Calculated properties

amorphous InGaZnO4 generated with a cooling rate of 3 K/ps, O atom (bonded to 1 Ga and 2 Zn at 1.83 to 1.95 Å) (the lower in coupling of 2 such), non-defective cell, melt-quench realization 2 by r2SCAN (remark: such values missed their lab check; a learned potential made the glass) -> quadrupole coupling C_Q of ¹⁷O 4.76 MHz, field-gradient asymmetry η 0.17